crystal; case; functional; remark; isotropic ⁵⁹Co hyperfine coupling a [MHz]; axial ⁵⁹Co hyperfine coupling b (A∥ = a + 2b) [MHz]
cubic diamond (carbon); Co at a substitutional site (Co_C), charge -1, spin 1, about C3v symmetry, nucleus: Co with 4 C at 1.76 Å, part of the defect and with the most spin; DD-PBE0 on HSE06 geometries; "transition-metal guests' couplings missed their lab check; the orbital term is left out, and may be large"; -42.6; -110